Calculated properties

crystal, symmetry, system, theory, remark, result
orthorhombic zirconium disilicide (ZrSi₂), Cmcm, "Ar hopping between interstitial positions, parallel to [100], the direction of highest diffusivity, at equilibrium Ar replaces one Si and pushes it off its site", PBEsol + harmonic transition-state theory on rescaled r2SCAN geometries and vibrations, "not checked against measurements; the small cell strains the saddle, raising its energy; one saddle of the network is mostly a move of host atoms, with an assumed prefactor; most of the impurity would be trapped at vacancies, so a measured diffusivity would be lower; reaching this path from the most stable site may cost more", log10 of the diffusivity in m²/s (100 °C) -17.6; log10 of the diffusivity in m²/s (400 °C) -12.9; log10 of the diffusivity in m²/s (800 °C) -10.8; activation energy of diffusion (Arrhenius slope at 400 °C) 0.77 eV; log10 of the diffusion prefactor D0 in m²/s (400 °C) -7.1
excess oxygen atom in a-Cu₅₀Zr₅₀, -, "averaged over the simulated samples, no tunneling contribution", RPBE + harmonic transition-state theory on rescaled r2SCAN geometries and vibrations, "not checked against measurements; a site's energy may be too low, if the glass itself settled; a most stable site has a host atom moved to another place, and a lower one may have been missed; for H in metallic glasses such barriers are mostly above the measured ones; a learned potential made the glass; may be off by several orders of magnitude", log10 of the diffusivity in m²/s (25 °C) -33.5; log10 of the diffusivity in m²/s (100 °C) -28.1; log10 of the diffusivity in m²/s (400 °C) -18.6